| crystal | space group | case | functional | remark | γ_surf [J m-2] |
|---|---|---|---|---|---|
| Al₃Nb₁₅Sn₂ | P4₂/m | (1 1 1) face | r2SCAN meta-GGA | - | 2.16 |
| GeNTi₂ | P6₃/mmc | (202̄1) face | r2SCAN meta-GGA | - | 1.63 |
| BaI₈Rb₆ | Fm3̄m | (1 0 0) face | r2SCAN meta-GGA | - | 0.11 |
| ScSbO4 | P2/c | (10-1) surface | r2SCAN meta-GGA | - | 1.44 |
| InRhF6 | R-3 | (02-21) surface | r2SCAN meta-GGA | perhaps lowered by a distortion | 0.85 |
| NbVAsP | P21/m | (101) surface | r2SCAN meta-GGA | - | 1.45 |
| BrI₂OTa | C2/m | (2 0 3̄) face | r2SCAN+rVV10 | - | 0.15 |
| half-Heusler NiSbSc | - | (2 1 0) face, ISPIN = 1 | r2SCAN meta-GGA | - | 1.62 |
| Zr5C4Sb | P63/mmc | (0001) surface | r2SCAN meta-GGA | - | 1.06 |
| CdHgO₂ | P2₁/c | (1 0 1̄) face | r2SCAN+rVV10 | - | 0.67 |
| Cu₈O₁₆Sr₃Y | P4̄ | (1 1 1) face | r2SCAN meta-GGA | - | 1.27 |
| MoNi₃Ti₄ | P4/mmm | (3 0 1) face, ISPIN = 1 | r2SCAN meta-GGA | - | 2.26 |
| corundum-type gallium sesquioxide | - | (011̄2) face | r2SCAN meta-GGA | - | 1.54 |
| Ge₂S₁₄Y₆Zn | P3 | (022̄1) face | r2SCAN meta-GGA | - | 0.66 |
| V8MoGe | P2/m | (012) surface | r2SCAN meta-GGA | - | 2.59 |
| pentaniobium trisilicide | P6₃/mcm | (101̄2) face | r2SCAN meta-GGA | - | 1.98 |